gaseous Ti(iPr-amd)(C5Me5)(Et) (from the P21/c polymorph, 8 formula units per primitive cell) was studied in r²SCAN on an unrelaxed geometry taken from a crystal, where its energy of the S = 3/2 state relative to the S = 1/2 state equals 315 kJ/mol.